First-principles data

[HISS] an O vacancy with added 2 F near the interface of amorphous Al2O3 on bixbyite In2O3(001), 5.2 Å into the amorphous Al2O3 from interface 1 (remark: one site in one model; shallow levels aren't counted): stable charge across the gap of bixbyite In2O3 = 0.00 e